Simulation summary

We ran r²SCAN on CeFeSi<sub>3</sub> (I4mm) (remark: the magnetic order is undecided) and found that its largest atomic moment is 0.39 μB, its magnetisation is 0.00 T and its size of the spin polarisation at Fermi level is 0.0 %.
We ran r²SCAN on Sr<sub>2</sub>FeTiO<sub>6</sub> (C2/m) and found that its largest atomic moment is 3.90 μB, its magnetisation is 0.00 T and its lead of parallel spins over the best other order is -19 meV per magnetic atom.
When BaMn<sub>4</sub>SiSb<sub>2</sub> (P4/mmm) is calculated with r²SCAN, the largest atomic moment is 3.97 μB, the magnetisation is 0.00 T and the lead of parallel spins over the best other order is -260.3 meV per magnetic atom.
We ran r²SCAN on Cs<sub>2</sub>CdPdF<sub>6</sub> (Fm-3m) and found that its largest atomic moment is 1.41 μB, its magnetisation is 0.00 T and its lead of parallel spins over the best other order is -19 meV per magnetic atom.
We ran r²SCAN+U on CsFeF<sub>3</sub> (Cmmm) and found that its largest atomic moment is 3.52 μB, its magnetisation is 0.00 T and its lead of parallel spins over the best other order is -29 meV per magnetic atom. When CsFeF3 (6H, P63/mmc) is measured, the saturation moment per atom is 0.28 μB.
We ran r²SCAN+U on LiZn2V3O8 (C2/m) and found that its largest atomic moment is 1.40 μB, its magnetisation is 0.00 T and its lead of parallel spins over the best other order is -1 meV per magnetic atom.
We ran r²SCAN on Rb<sub>2</sub>FeF<sub>4</sub> (I4/mmm) and found that its largest atomic moment is 3.39 μB, its magnetisation is 0.00 T and its lead of parallel spins over the best other order is -42 meV per magnetic atom.
When TiFe<sub>3</sub>Co<sub>4</sub> (Im-3m) is calculated with r²SCAN, the largest atomic moment is 3.08 μB, the magnetisation is 1.81 T and the size of the spin polarisation at Fermi level is 63 %.
When LiCo(SO4)F (P-1) is calculated with r²SCAN+U, the largest atomic moment is 2.62 μB, the magnetisation is 0.00 T and the lead of parallel spins over the best other order is -7 meV per magnetic atom.
We ran r²SCAN on BaCe<sub>2</sub>CoS<sub>5</sub> (I4/mcm) and found that its largest atomic moment is 2.23 μB.
We ran r²SCAN on RaBaReO<sub>4</sub> (I4mm) and found that its largest atomic moment is 1.24 μB, its magnetisation is 0.00 T and its lead of parallel spins over the best other order is -500 meV per magnetic atom.
When NpAsSe (P2<sub>1</sub>/m) is calculated with r²SCAN, the largest atomic moment is 3.68 μB, the magnetisation is 0.00 T, the size of the spin polarisation at Fermi level is 0.0 % and the lead of parallel spins over the best other order is -11 meV per magnetic atom.